Simulation summary

Crystal & Case & Functional & Remark & a$_{iso}$(¹⁴N) [MHz] & Dipolar hyperfine coupling T of ¹⁴N (A∥ = A$_{iso}$ + 2T) [MHz] & ¹⁴N NQCC [MHz] & net spin within the atom's Voronoi cell [electrons] \\
\hline
2H-aluminum nitride & vanadium substituting for aluminum, charge +1, spin 1/2, about Cs symmetry, nucleus: N with 1 V at 1.87 Å and 3 Al at 1.92 to 1.96 Å, 1.87 Å from the atom with the most spin & PBEsol on HSE06 geometries & not a gapped ground state in this method; sensitive to the k-mesh & -3.63 & 0.46 & 0.20 & 0.002 \\